mBJ run on Ga2CaTe4 (Cccm) finished: computed band-gap energy = 1.0 eV
r2SCAN+rVV10 run on VZnAgO4 (I-4), +1.6% biaxial strain in the (100) plane finished: computed band-gap energy = 2.4 eV
r2SCAN+D3(BJ) run on SrMg2Si2O7 (Imm2) finished: computed band-gap energy = 4.5 eV
DD-r2SCANH run on ordered W0.5Mo0.5Te0.75S0.75Se0.5 (Pm) finished: computed band-gap energy = 1.2 eV